Simulation summary

At the PET-MAD-S 1.6 (machine-learned potential) level, Au2CuSn3 (R-3c) shows a volume of 21.6 Å³ per atom.
At the PET-OMAD-S (machine-learned potential) level, magnesium germanium nitride (MgGeN₂) (P3m1) ((0001)-plane biaxial strain: +3%) shows a volume of 12.5 Å³ per atom.
At the BLYP level, hcp tin (at 3 GPa) (remark: doubtful) shows a mean Fermi velocity of 11.65 10⁵ m/s.
At the DFT-LDA level, gallium tantalate (GaTaO₄) (Cmc2₁) (remark: doubtful: it includes the strain energy of another functional's geometry) shows a formation energy of -2.55 eV per atom.
According to DFT (PBE), Zr₂TaHfSi₄ (Pmmm) has a volume of 17.5 Å³ per atom.
According to r2SCAN meta-GGA, Cu3VSeS3 (R3m) (+1.5% biaxial strain in the (0001) plane) has a strain normal to the (0001) plane of -1.204 %.
At the DFT-LDA level, ZrWN2 (P-3m1) (remark: doubtful: it includes the strain energy of another functional's geometry) shows a formation energy of -1.21 eV per atom.
At the DFT (PBEsol) level, SnSi₃O₈ (Cmmm) (+1.2% strain applied along the [100] axis) shows a lattice constant a of 6.112 Å, a lattice constant b of 6.228 Å, a lattice constant c of 5.649 Å, a density of 5.112 g/cm³, a mean distance to the nearest neighbour of 1.814 Å and a shortest distance from Si to its first shell of neighbours of 1.771 Å.
According to vdW-DF-C09, NbMoS₂Se₂ (P3m1) (remark: doubtful: it includes the strain energy of another functional's geometry) has a formation energy of -1.01 eV per atom.
According to vdW-DF, MgNi₄Ge (P6̄m2) (at 15 GPa) has a density of states within about 0.2 eV of the Fermi level of 0.620 states/eV per atom.
According to HSE06@PBE, SnAl₂PbO₆ (Imm2) has a computed smallest direct gap of 3.184 eV.
According to GFN1-xTB (tight binding), SnGe3 (P-4m2) (-1% biaxial strain in the (100) plane) (remark: without LO-TO splitting) has a highest zone-center phonon frequency of 235 cm⁻¹.